compound, case, theory, remark, result
"Si(100)-(2×1), with one H on each dimer atom", "etch step (*Si)2SiBr2 + Br2(g) → (*Si)SiBr3 + *SiBr (Br2 breaking the Si-Si back bond; once the site has reacted with 1 HBr), 1.18 nm² cell", rev-vdW-DF2//r2SCAN+rVV10, not checked against measurements, "adsorption energy before reaction (negative if bound) -0.45 eV; reaction energy (from the separated reactants to the product) -1.08 eV; reaction energy (from the separated reactants to the product, at the best site found) -1.32 eV"
otherwise H-covered Si(110), "reaction C2H2(g) → C2H2* (addition to dangling bonds; one C atom bonds to each site) at two top atoms that face each other across a trough (bare Ge and bare Ge), 1.25 nm² cell", RPBE//r2SCAN+rVV10, not checked against measurements, adsorption energy before reaction (negative if bound) 0.09 eV; reaction energy (from the separated reactants to the product) -1.46 eV
clean GaAs(001)-c(4×4)β surface, "reaction NH2N(CH3)2(g) → NH2* + N(CH3)2* (dissociative adsorption) at the two atoms of one dimer (bare As and bare As), middle dimer of the dimer group, 1.28 nm² slab cell", HSE06-D3(BJ)//r2SCAN+rVV10, not checked against measurements, adsorption energy before reaction (negative if bound) -0.60 eV
"β-Ga₂O₃(010), hydroxylated, terminal OH 5.8 nm⁻², bridging OH 5.8 nm⁻²", "reaction O-H* + ZnCl2 → O-ZnCl* + HCl (first ligand exchange), lateral cell area of 1.37 nm²", ωB97M-V//r2SCAN+rVV10, not checked against measurements, "adsorption energy before reaction (negative if bound) -1.92 eV; reaction energy (from the separated reactants to the separated products, at the best site found) -0.97 eV"
H-terminated Ge(100)-(2×1) (one H per dimer atom), "etch step (*Ge)2(*GeH)Ge• + C2F6(g) → (*Ge)2(*GeH)GeF + CF3(CF2)(g) (the dangling bond taking F from C2F6), 1.28 nm² slab model", r2SCAN+rVV10, not checked against measurements, "adsorption energy before reaction (negative if bound) -0.26 eV; reaction energy (from the separated reactants to the separated products) 0.48 eV; reaction energy (from the separated reactants to the adsorbed products, before desorption) 0.21 eV; desorption energy of the gaseous product 0.28 eV"
hydroxylated α-Al₂O₃(0001) slab carrying 15.3 bridging OH groups per square nanometre, "reaction O-H* + ZnMe2 → O-ZnMe* + CH4 (first ligand exchange), lateral cell size 1.37 nm²", RPBE//r2SCAN+rVV10, not checked against measurements, "adsorption energy before reaction (negative if bound) 0.35 eV; reaction energy (from the separated reactants to the separated products) -0.77 eV; reaction energy (from the separated reactants to the adsorbed products, before desorption) -0.69 eV; desorption energy of the gaseous product -0.08 eV"
clean TiO₂(110) surface of rutile, "reaction H2O → OH* + H* (dissociative adsorption), lateral cell area of 1.15 nm²", HSE06-D3(BJ)//r2SCAN+rVV10, not checked against measurements; sensitive to the slab's thickness, adsorption energy before reaction (negative if bound) -1.06 eV; reaction energy (from the separated reactants to the product) -1.22 eV
(101) surface of α-cristobalite SiO₂ with a single-silanol density of 4.9 nm⁻², "etch step (*CH2)SiF3 + HCl(g) → *CH3 + SiClF3(g) (HCl breaking the last Si-C back bond), 1.63 nm² slab model", rev-vdW-DF2//r2SCAN+rVV10, not checked against measurements, "adsorption energy before reaction (negative if bound) -0.43 eV; reaction energy (from the separated reactants to the separated products) -0.51 eV; reaction energy (from the separated reactants to the adsorbed products, before desorption) -0.68 eV; desorption energy of the gaseous product 0.17 eV"